First-principles data

CsMn2P2 in I4/mmm was studied in PBEsol (remark: doubtful: it includes the strain energy of another functional's geometry), where its E_f equals -0.50 eV per atom.
InSc3O6 in R3 was studied in SevenNet-0 (machine-learned potential), where its E_f equals -3.06 eV per atom.
Within PET-MAD-S 1.6 (machine-learned potential), In2BSb2As in Imm2 is found to have an E_f of 0.10 eV per atom.
Within PBEsol, GeSn7 in P-43m is found to have an E_f of 0.02 eV per atom.
Within PET-OMAD-S (machine-learned potential), CuTaSe3 in Amm2 is found to have an E_f of -0.27 eV per atom.
Ba2La2Ni4O11 in Cmmm was studied in PBE+U, where its E_f equals -2.22 eV per atom.
Al4C2Sn in R3m was studied in rev-vdW-DF2, where its E_f equals 0.04 eV per atom.
Within LDA, Al2PAs in R3m (remark: doubtful: it includes the strain energy of another functional's geometry) is found to have an E_f of -0.52 eV per atom.
LuCoTeSe in P3m1 was studied in r²SCAN (remark: doubtful: it includes the strain energy of another functional's geometry), where its E_f equals -0.74 eV per atom.
Within PET-OMAD-S (machine-learned potential), AuAg in R-3m is found to have an E_f of -0.04 eV per atom. In experiments on Ag0.5Au0.5 (alloy, Fm-3m), the formation enthalpy is -0.95 kcal/mol (solid solution).
Within PET-OMat-S (machine-learned potential), WMoRu6 in P-6m2 is found to have an E_f of -0.06 eV per atom.
Pd3Ni3Si2 in Pmmm was studied in PBE (remark: doubtful: it includes the strain energy of another functional's geometry), where its E_f equals -0.37 eV per atom.
NaNSe2 in Imm2 was studied in PBE, where its E_f equals 0.19 eV per atom.
Within PET-OMat-S (machine-learned potential), La3Ni2 in R-3 is found to have an E_f of -0.26 eV per atom.
TlSbHf2O6 in Amm2 was studied in PBE (remark: doubtful: it includes the strain energy of another functional's geometry), where its E_f equals -2.46 eV per atom.
Within PBEsol, a 2D sheet of WS2 is found to have an E_f of -0.73 eV per atom.
CdCuW2O8 in P2 was studied in PBEsol, where its E_f equals -1.72 eV per atom.
Within MACE-MPA-0 (machine-learned potential), Li2AuNbO4 in P-6m2 is found to have an E_f of -1.61 eV per atom.
CoCu4 in P-1 was studied in r²SCAN (remark: doubtful: it includes the strain energy of another functional's geometry), where its E_f equals 0.11 eV per atom.
Within r2SCAN+rVV10, Fe2PtNiB2 in Fmm2 (remark: doubtful: it includes the strain energy of another functional's geometry) is found to have an E_f of -0.17 eV per atom.
BaSrTi2O6 in Fm-3m was studied in LDA (remark: doubtful: it includes the strain energy of another functional's geometry), where its E_f equals -3.50 eV per atom.
SnPtSe4 in P2/m was studied in PBE (remark: doubtful: it includes the strain energy of another functional's geometry), where its E_f equals -0.36 eV per atom.
Sc2MnS4Cl2 in I4/mmm was studied in PBE, where its E_f equals -1.27 eV per atom.
Er3Co6Al2 in Im-3m was studied in PBE, where its E_f equals -0.36 eV per atom.